short-circuited TiN(111)/Al0.67Sc0.33N(0001)/TiN(111) capacitor with a wurtzite film and Ti-terminated electrodes, 12 cation planes thick, ordered alloy with zigzag chains of the rarer cation, rock-salt TiN strained to fit the film, abrupt single-domain model, at the interface that the polarization points away from
functional: r2SCAN+rVV10
remark: not checked against measurements; the electrode is strained by up to 5.6%
density of atomic contacts across the interface between film-side N and electrode-side Ti: 25.3 per nm²
minimum distance between N in the film and Ti in the electrode: 2.22 Å
average N(film)–Ti(electrode) contact distance: 2.31 Å
density of atomic contacts across the interface between film-side Al and electrode-side Ti: 14.5 per nm²
minimum distance between Al in the film and Ti in the electrode: 2.63 Å
average Al(film)–Ti(electrode) contact distance: 2.86 Å

short-circuited TiN(111)/Ga0.67Sc0.33N(0001)/TiN(111) capacitor with a wurtzite film and Ti-terminated electrodes, 8 cation planes thick, ordered alloy with zigzag chains of the rarer cation, rock-salt TiN strained to fit the film, single domain, at the interface that the polarization points away from
functional: r2SCAN+rVV10
remark: not checked against measurements; an interface reacted
density of atomic contacts across the interface between film-side N and electrode-side Ti: 31.7 per nm²
minimum distance between N in the film and Ti in the electrode: 1.99 Å
average N(film)–Ti(electrode) contact distance: 2.09 Å
density of atomic contacts across the interface between film-side Ga and electrode-side Ti: 14.1 per nm²
minimum distance between Ga in the film and Ti in the electrode: 2.55 Å
average Ga(film)–Ti(electrode) contact distance: 2.83 Å

a shorted capacitor of wurtzite Al0.67Sc0.33N (0001) between Ti-ended TiC(111) electrodes, 8 cation planes thick, ordered alloy with zigzag chains of the rarer cation, rock-salt TiC strained to fit the film, abrupt single-domain model, at the interface that the polarization points toward
functional: r2SCAN+rVV10
remark: not checked against measurements; the electrode is strained by up to 7.1%
density of atomic contacts across the interface between film-side N and electrode-side Ti: 10.9 per nm²
minimum distance between N in the film and Ti in the electrode: 2.56 Å
average N(film)–Ti(electrode) contact distance: 2.59 Å
density of atomic contacts across the interface between film-side Al and electrode-side Ti: 21.7 per nm²
minimum distance between Al in the film and Ti in the electrode: 2.77 Å
average Al(film)–Ti(electrode) contact distance: 2.78 Å